| crystal | symmetry | case | method | strain energy per atom [meV per atom] | σ_shear [GPa] |
|---|---|---|---|---|---|
| MgCuP | Pnma | +5.4% shear strain between [001] and [010] | DFT (PBE) | 6.582 | 2.617 |